Computed values

BEEF-vdW predicts that YCo4Sn2Ge4(100) surface (space group I-42m) (film thickness 9.8 Å) has a work function Φ of 4.65 eV. optB88-vdW predicts that W5Mo3(10-10) surface (space group R32) (film thickness 4.1 Å) has a work function Φ of 3.99 eV. r2SCAN+SOC predicts that TiMoC(110) surface (space group I4_1md) (film thickness 7.5 Å) has a work function Φ of 3.49 eV. HSE12s gives a (100) film of Y2Zn2Al (about 10 Å thick (on the ordered crystal's own axes)) a work function Φ of 2.99 eV. HSE06 predicts that the (100) surface of CaZrIr2Al (space group I-4m2) (8.4 Å film) has a work function Φ of 3.50 eV. LDA predicts that Mg2Si(010) surface (space group Pnma) (film thickness 4.2 Å) has a work function Φ of 3.42 eV. HSE06 predicts that Ti6Ni2N(100) surface (space group C2/m) (film thickness 20.1 Å) has a work function Φ of 4.72 eV. HISS gives La2YNi2B2N3(100) surface (space group I4/mmm) (film thickness 5.5 Å) a work function Φ of 2.62 eV.